DFT results

rev-vdW-DF2 run on AlCpI adsorbed on Al/Co-terminated CoAl(110) finished: nearest surface Co distance from adsorbate Al = 2.42 angstrom, d_min(Al_ads-Al_surf) = 2.54 angstrom, nearest surface Co distance from adsorbate C = 2.08 angstrom, nearest surface Al distance from adsorbate C = 2.31 angstrom, longest C–C bond in the adsorbed species = 1.52 angstrom, intramolecular Al–C bond length of the adsorbed species = 2.17 angstrom